At the DFT (r2SCAN) level, AlCo₃V₂ [Cmmm] (remark: metallic, and in good metals electrons carry most of the heat) shows a bulk over shear modulus of 1.83, a longitudinal sound speed of 7.00 km/s, a transverse sound speed of 3.93 km/s, a mean sound speed of 4.38 km/s, a Debye temperature of 572 K and a minimum lattice thermal conductivity of 1.6 W/(m K).
At the r2SCAN+rVV10 level, C₈H₈CdN₆S₂ [P2₁/c] shows a hole mass (along c) of 1.4 m_e and a hole mass (along b) of 10 m_e.
According to DFT (r2SCAN), Sn₂NaKF₆ [R3] has a mean electron effective mass of 0.76 m_e.
At the DFT (r2SCAN) level, CoMnCr₂ [P4mm] shows a magnetisation of 0.96 T and a spin polarisation at Fermi level of 76 %.
At the r2SCAN shifted to the HSE06 gap+SOC level, BiCa₄SbI₂ [P2/m] shows a refractive index at 589 nm (perpendicular to the bc plane) of 2.91, a refractive index at 589 nm (along b) of 3.15 and a refractive index at 589 nm (along c) of 3.17.
According to DFT (r2SCAN), HfMgSc₃ [P2₁/m] has a quadrupole coupling size (Hf) of 349 MHz and a highest NQR line (Hf) of 71.7 MHz.
At the r2SCAN+rVV10 shifted to the HSE06 gap level, Na2BaAs4 [C2/c] shows a calculated onset above band gap of 0.64 eV, an onset of direct absorption at 10 per μm of 1.30 eV, a direct absorption at 589 nm of 26 per μm and an efficiency of an ideal solar cell 0.5 μm thick by direct absorption of 11.1 %.
At the DFT (r2SCAN) level, GaAg₃Ba₂ [Imm2] shows a volume of 29.7 Å³/atom.
According to DFT (r2SCAN), Ag4AsSe5 [I4] has a band centre from the Fermi level (filled shells, Se 4p) of -3.07 eV.
According to DFT (r2SCAN), Ag2AuBi [Cmcm] has a states at Fermi level with spin-orbit coupling of 0.26 per eV per atom.
At the DFT (r2SCAN) level, K2Be3SiAs4 [C222] shows an electron mass (along a) of 0.35 m_e, an electron mass (along c) of 0.36 m_e and an electron mass (along b) of 27 m_e.
According to DFT (r2SCAN), Sc2MnCuC [P4/mmm] has a field gradient Vzz (Sc) of -9.38 ×10²¹ V/m², a field gradient's asymmetry (Sc) of 0.14, a quadrupole coupling size (Sc) of 49.9 MHz, a highest NQR line (Sc) of 10.7 MHz, a field gradient Vzz (Mn) of -17.6 ×10²¹ V/m² and a field gradient's asymmetry (Mn) of 0.00.
At the DFT (r2SCAN) level, MnCN2 [R-3m] shows an electrons per atom (filled shells, Mn 3d) of 5.2, a band centre from the valence band top (filled shells, Mn 3d) of -2.36 eV, an electrons per atom (filled shells, C 2p) of 1.9, a band centre from the valence band top (filled shells, C 2p) of -6.33 eV, an electrons per atom (filled shells, N 2p) of 4.1 and a band centre from the valence band top (filled shells, N 2p) of -5.16 eV.
According to DFT (r2SCAN), SnIr₂RhMg₂Y₃ [Amm2] has a colour CIELAB (L*) of 77, a colour CIELAB (a*) of 2, a colour CIELAB (b*) of -5 and a colour CIELAB (C*) of 5.
At the DFT (r2SCAN) level, MoGa5 [P6322] shows an absorption of a small sphere in water (400 to 700 nm) of 6.6 μm²/μm³ and an absorption of a small sphere in water (700 to 1350 nm) of 2.9 μm²/μm³.
According to r2SCAN+U, CrInMnO₄ [Imma] has an electron mass (along b) of 0.35 m_e, an electron mass (along c) of 0.36 m_e and an electron mass (along a) of 0.39 m_e.
According to r2SCAN+U+rVV10, C5H18N2O21Se6V3 [P1] has an elastic constant (C44) of 11.3 GPa, an elastic constant (C55) of 15.9 GPa, an elastic constant (C66) of 20.7 GPa, an elastic constant (C14) of 0.2 GPa, an elastic constant (C15) of 1.8 GPa and an elastic constant (C16) of 3.7 GPa.
According to r2SCAN+rVV10 shifted to the HSE06 gap, NiN₂Se₂ [C2/m] has a refractive index at long wavelengths of 3.68, an electronic permittivity of 13.5, a refractive index at 589 nm of 2.46, a birefringence at long wavelengths of 1.580, a birefringence at 589 nm of 0.622 and an onset of direct absorption at 1 per μm of 1.16 eV.
According to DFT (r2SCAN), AgCr4SnSe8 [F-43m] has a plasma frequency of 1.67 eV, a rms Fermi velocity of 2.95 ×10⁵ m/s, a resistivity times mean free path of 61.4 ×10⁻¹⁶ Ω m² and a spin polarisation of current of -40 %.
According to DFT (r2SCAN), HfZr2Pd4Sb4 [Pm] has a resistivity times mean free path along worst axis of 189 ×10⁻¹⁶ Ω m².
According to r2SCAN+rVV10, YLa₄Te₅ [I4/mmm] has an interband ε2 (0.5 eV) of 26, an interband ε2 (0.75 eV) of 6.8, an interband ε2 (1 eV) of 3.7, an interband ε2 (1.25 eV) of 2.9, an interband ε2 (1.5 eV) of 3.0 and an interband ε2 (2 eV) of 3.4.
At the r2SCAN+rVV10 level, Rb₆I₃Br₂Cl [C2/m] shows an energy above hull of 11 meV/atom, a cohesive energy of 3.02 eV/atom, a density of 3.48 g/cm³ and a formation energy with spin-orbit coupling of -1.878 eV/atom.
According to r2SCAN+rVV10, AgAcRaS₃ [C2/m] has a nearest neighbours (Ag–S) of 2.66 Å, a nearest neighbours (Ac–S) of 2.93 Å and a nearest neighbours (Ra–S) of 3.21 Å.
At the DFT (r2SCAN) level, SnGa₂Mg₂ [P4/mbm] shows an absorption of a small sphere in water (400 to 700 nm) of 9.7 μm²/μm³ and an absorption of a small sphere in water (700 to 1350 nm) of 0.93 μm²/μm³.